Task: estimate the transition-state theory on PBE0-D3(BJ) result for the gas-phase reaction GeH3(OiPr) → GeH2 + iPrOH (remark: not checked against measurements).
Answer: decadic logarithm of k∞ in s⁻¹ at a temperature of 200 °C -11.5, decadic logarithm of k∞ in s⁻¹ at a temperature of 300 °C -7.1 and decadic logarithm of k∞ in s⁻¹ at a temperature of 400 °C -4.0

Task: estimate the transition-state theory on ωB97M(2)//PBE0-D3(BJ) result for the gas-phase reaction Si(OMe)3(OtBu) → Si(OH)(OMe)3 + Me2C=CH2 (remark: not checked against measurements).
Answer: decadic logarithm of k∞ in s⁻¹ at a temperature of 200 °C -11.8, decadic logarithm of k∞ in s⁻¹ at a temperature of 300 °C -7.2 and decadic logarithm of k∞ in s⁻¹ at a temperature of 400 °C -4.1